formula; space group; case; theory; remark; result
trinickel carbide (Ni3C); R-3c; +2% uniaxial strain along [11-20]; MACE-MPA-0 (machine-learned potential); -; "strain energy 2.283 meV/atom; uniaxial tensile stress (negative in compression) 3.716 GPa"
Nb4CN; I-4m2; -; GGA-PBEsol; -; cell volume per atom 13.7 Å³ per atom
PdAuNiSn2; P3m1; -; r²SCAN; -; cell volume per atom 18.3 Å³ per atom
SnMg3SeTe3; Pmm2; -; rMGGAC; -; harmonic mean of the directional hole effective masses 0.829 m_0
lead metatantalate (PbTa2O6); P4/mmm; -; HSE06+BSE; -; n_BSE(589 nm) 2.499
YNiGe; P6_3/mmc; -; HSE; -; calculated E_gap 0.00 eV
CoPdSi; F-43m; on the lattice of IrPdSi; LDA (VWN); -; "DOS within ~0.2 eV of EF 0.751 states/eV per atom; average Fermi velocity 3.756 10⁵ m/s; highest spin magnetic moment among all atomic sites 0.000 μB"
Pd3S2; R32; -; GGA-PBEsol; -; "phonon-limited in-plane resistivity ρab at 300 K 29.02 μΩ-cm; 300 K lattice-scattering resistivity along c 27.00 μΩ-cm; electron-phonon coupling constant λ 0.248; electron mean free path at 300 K 8.523 nm"
Ti3MoRu4; P4/mmm; -; GGA-PBEsol; without LO-TO splitting; highest-frequency Γ mode without LO–TO splitting 353 cm-1
zirconium monogermanide (ZrGe); Fm-3m; -; MS-B86bl; -; cell volume per atom 20.3 Å³ per atom
CdMg2SO2; Cm; -; HSE; doubtful: it includes the strain energy of another functional's geometry; enthalpy of formation -1.76 eV atom⁻¹
BaNi2SbAs; I4mm; -; PET-OMat-S (machine-learned potential); without LO-TO splitting; highest-frequency Γ mode without LO–TO splitting 225 cm-1